First-principles data

- β-Ga₂O₃, (V_Ga + S_O) complex, on the Ga site with 4 O neighbours at a mean 1.84 Å and the O site with 3 Ga neighbours at a mean 1.91 Å, net spin 1 μB at charge -2 and 0 μB at charge -3: r2SCAN + one-dimensional multiphonon theory with HSE06 coupling (remark: one charge is never the lowest (negative U); the host also self-traps holes; from an extrapolated curve; other routes probably dominate; such values missed their lab check badly, and real capture can be far faster) direct multiphonon hole capture cross-section at 300 K, charge state -3 2.2e-18 cm²
- interstitial O at the asymmetric 35.4° grain boundary (1 -4 1)/(-11 -4 5) (Σ27) in fcc Ir, site ranked 3 of 123 from the most stable by a learned potential, 1.06 solute atoms per nm²: RPBE (remark: not checked against measurements; the solute changed the boundary's structure) E_seg relative to the most stable site in bulk Ir (negative if bound) -2.11 eV
- a-Al₂O₃ functionalized with OH at 7.2 groups/nm², C atom (in a molecule with no bond to the surface; bonded to H, 2 C and Ru; C-C 1.43 to 1.51 Å, C-Ru 2.24 Å; one of 2 alike) of intact adsorbed tricarbonyl(1,3-cyclohexadiene)ruthenium, coverage 0.90 per nm²: r2SCAN+rVV10 (remark: one small patch, and a learned potential made the glass; the surface is metastable, as it has a lower form) r(C-H) 1.09 Å, vertical distance above the highest heavy atom of the adsorbate-free surface 2.8 Å
- a-GaZnO (Ga:Zn = 2:1), Zn atom (bonded to 5 O; 2.48 Å from the defect) at interstitial H (charge -1; as H on metal; nearest metals Ga at 1.6 Å, Zn at 2.5 Å, Zn at 3.0 Å, Zn at 3.1 Å and Zn at 3.2 Å): r2SCAN (remark: such values missed their lab check; a learned potential made the glass; usually not the lowest form at this charge) ⁶⁷Zn quadrupolar coupling constant C_Q 27.1 MHz, quadrupolar asymmetry 0.42
- bulk crystalline AlF₃ (R-3c), etch reaction AlF3(s) + 3 CF3COOH(g) → Al(CF3COO)3(g) + 3 HF(g): rev-vdW-DF2//r2SCAN+rVV10 (remark: only r2SCAN+rVV10 has a lab check's verdict) overall reaction energy per removed atom 2.95 eV
- α-cristobalite SiO₂(101) with 4.9 Q³ silanols/nm², O atom (in a molecule with no bond to the surface; bonded to C; one of 6 alike) of intact adsorbed dicobalt hexacarbonyl tert-butylacetylene, coverage 0.61 per nm²: HSE06 ΔSCF on r2SCAN+rVV10 geometries (remark: not checked against measurements) core-level O 1s binding-energy shift (relative to O bonded to C in gaseous CCTBA) -0.39 eV
- m-ZrO₂, Tc_Zr defect, net spin 2 μB at charge -1 and 1 μB at charge -2: r2SCAN (remark: the spin is unsure) offset ΔQ of the potential energy curve minima for charge states -1 and -2 1.52 amu^½ Å, largest single-atom relaxation between charge states -1 and -2 0.11 Å
- rutile GeO₂ (P4₂/mnm), W_Ge defect, charge +1, 1 unpaired electron, no free-carrier scattering, 1e20 defects/cm³, averaged over directions: r2SCAN + T-matrix and Boltzmann transport (remark: this method missed its lab check on dopants that give free carriers; the defect's scattering is probably a little low; leaves out scattering by the defect's spin or reorientation) phonon thermal conductivity kph at 300 K for a Casimir length of 20 nm 13.4 W/m-K, phonon thermal conductivity kph at 300 K for a Casimir length of 100 nm 22.2 W/m-K, phonon thermal conductivity kph at 300 K for a Casimir length of 1000 nm 32.3 W/m-K
- a-InGaO (In:Ga = 1:5), O atom (bonded to 3 Ga; 3.41 Å from the defect) at interstitial H (charge -1; as a hydroxyl; nearest metals Ga at 2.3 Å, Ga at 2.5 Å, Ga at 2.6 Å, Ga at 2.7 Å and Ga at 2.7 Å): HSE06 on r2SCAN geometries (remark: such values missed their lab check; a learned potential made the glass; metals trap two of the electrons, and in HSE06 such forms are almost never as stable as charge +1; includes a lasting rearrangement of the glass) ¹⁷O NMR quadrupolar coupling parameter C_Q 5.33 MHz
- polar o-Hf₀.₅Zr₀.₅O₂ with 6.25% of the cations replaced by Sn, (111) film at -2% biaxial strain, one quasi-random Hf15Zr15Sn2O64 cell, single domain, axis 1 the long one and 3 along the polarization as counted from fluorite: LDA (remark: not checked against measurements) elastic constant C11 448 GPa, elastic constant C22 416 GPa, elastic constant C33 381 GPa, elastic constant C23 143 GPa, elastic constant C13 146 GPa, elastic constant C12 195 GPa
- the reaction CH2CC* → CHCC* + H* on Al/Ru-terminated RuAl(110): r2SCAN+rVV10//rev-vdW-DF2 (remark: the same calculation in rev-vdW-DF2 missed its lab check; the slab's lower magnetic state isn't used) activation barrier relative to the adsorbed reactant 0.41 eV
- Si_2O≡Si• dangling bond with added SH, near the HfSiO₄/Si(001) interface, 0.6 Å into the Si from interface 2, the lower (001) face of Si against HfSiO4: r2SCAN (remark: one site in one model; this method missed its lab check) equilibrium S-H bond length, charge state 0 1.346 Å, ν̃_harm(S-H), charge state 0 2629 cm-1, S-H stretching-mode wavenumber including anharmonicity, charge state 0 2523 cm-1, harmonic S-D stretching-mode wavenumber in the 0 charge state 1888 cm-1, S-D stretch frequency including anharmonicity, defect charge 0 1833 cm-1
- amorphous InGaZnO_x (In/Ga/Zn molar ratio 1/1/2), O atom (bonded to 2 In and 2 Zn; 2.64 Å from the defect) at an O vacancy holding one H (charge +1; as H on metal; the missing O was bonded to 1 In, 1 Ga and 2 Zn; nearest metals Ga at 1.8 Å, Zn at 2.2 Å, In at 2.5 Å, Zn at 2.9 Å and Ga at 3.2 Å): LAK on r2SCAN geometries (remark: such values missed their lab check; a learned potential made the glass) ¹⁷O NMR quadrupolar coupling parameter C_Q -2.54 MHz
- gaseous Ru(NH2)2, name: diamidoruthenium: G0W0@ωB97X-D3(BJ)//ωB97X-D3(BJ) (remark: not checked against measurements; a ground state's spin is unsure) binding energy of occupied level 13 counted down from the HOMO, degenerate levels counted once 16.0 eV, binding energy of occupied level 14 counted down from the HOMO, degenerate levels counted once 25.6 eV
- hafnon (HfSiO₄), (P_Si + La_Hf) complex, charge -2, atom: Si with 4 O at 1.67 to 1.71 Å and 1 P at 2.30 Å, 2.3 Å from the defect: PBEsol ΔSCF on r2SCAN geometries (remark: such values missed their lab check; the frozen core may make Si's shifts 10 to 20% too large) Si 2p core-level binding energy shift from the defect-free crystal -0.79 eV
- reaction Ru(C2H5)Cp(CO)2* → Ru(C2H5)(CO)2* + (Cp)* on Ru(10-15) precovered with 4.1 C2H5 per nm², 1.69 nm² cell: rev-vdW-DF2 (remark: the barrier may be far too high, as the path may not begin at the reactant's lowest pose; the saddle has no imaginary mode on a rigid slab; DFT didn't follow the whole path) Ru-C separation at the saddle point for the dissociating bond 2.17 Å, net charge on the adsorbate at the saddle point (Bader partitioning) -1.18 e, change in forward activation energy on including zero-point energy -0.06 eV
- reaction Sc(acac)3* → Sc(CH3C(O)CHC(CH2)O)(acac)2* + H* on Al/Sc-terminated Al3Sc(111) precovered with 10.3 Sc per nm², 2.03 nm² cell, acac: acetylacetonate: rev-vdW-DF2 (remark: this method missed its lab check on clean surfaces' barriers; the surface itself rearranges; it may split as it lands) activation barrier relative to the adsorbed reactant 0.60 eV
- gas-phase dissociative ionization e⁻ + HfEt(NMe2) → HfEt + NMe2⁺ (rearranged) + 2 e⁻: ωB97M-V//ωB97X-D3(BJ) (remark: not checked against measurements; the spin-orbit correction may lower a closed shell slightly too much) thermochemical threshold at 0 K 9.69 eV
- cubic ZnS, Ptᵢ defect, in the growth that favours it most, with chemical potentials relative to the elements of -0.2 eV for Pt: r2SCAN with HSE06 band edges (remark: a lower state may be missing; not checked against measurements) E_form at the VBM (q = +2) 1.44 eV, E_form at the VBM (q = +1) 1.80 eV, E_form at the VBM (q = 0) 2.66 eV, defect formation energy with EF halfway between the VBM and CBM 2.66 eV
- beta-Si₃N₄, Re_Si defect, charge 0, spin 1/2, about Cs symmetry, nucleus: Si with 4 N at 1.72 to 1.74 Å, 3.31 Å from the atom with the most spin, mean of 2 alike: r2SCAN on HSE06 geometries (remark: the isotropic part lacks core polarization) ²⁹Si isotropic hf coupling (Axx + Ayy + Azz)/3 -32.1 MHz, anisotropic HF interaction constant b for ²⁹Si (defined by A∥ = a + 2b) -1.92 MHz
- SiHCl₃ on CoSi₂(111), Si-terminated, precovered with acac (3.4 nm⁻²), 1.49 nm² cell, acac: acetylacetonate: r2SCAN+rVV10//rev-vdW-DF2 (remark: the same calculation in rev-vdW-DF2 missed its lab check on clean surfaces; the layer rearranges into a lower form than its reference; the layer has a lower arrangement that the search missed; the clean surface's cell may differ in width) change in adsorption energy relative to the clean surface (positive = weaker binding) 0.06 eV
- amorphous In-Ga-Zn oxide (In:Ga:Zn = 1:3:6), O atom (neighbours Zn at 1.89 Å (which has 4 O), Zn at 1.89 Å (4 O), In at 2.02 Å (5 O)), defect-free, quenched sample 7: r2SCAN (remark: not checked against measurements; a learned potential made the glass) initial-state ΔBE(O 1s) vs. the O mean in the defect-free film -0.66 eV
- clean AlN(10-10), reaction Si2H6(g) → SiH3* + SiH3* (dissociative adsorption; SiH3 goes to the N atom and SiH3 to the Al atom) at two bonded surface atoms (bare Al and bare N), 1.23 nm² cell: r2SCAN+rVV10 (remark: other bonds change too) TS bond length of the new Si-N bond 1.74 Å, TS bond length of the new Si-Al bond 2.56 Å, Si-Si distance at the transition state (a bond that the reaction breaks) 2.67 Å, lower bound on the imaginary frequency of the transition state 281 cm-1
- clean C54 TiSi₂(001) surface, surface Ti atom (bonded to 8 Si, and to F of the adsorbate; level with the adsorbate-free surface's top heavy atom) beside intact adsorbed octafluorocyclobutane, coverage 0.64 per nm²: PBEsol ΔSCF on r2SCAN+rVV10 geometries (remark: its lab check passed, but had no case like this; the thin slab distorts; the surface is metastable, as it has a lower form; at best metastable, as a reacted form is lower) Ti 2p3/2 BE shift from the substrate signal 0.45 eV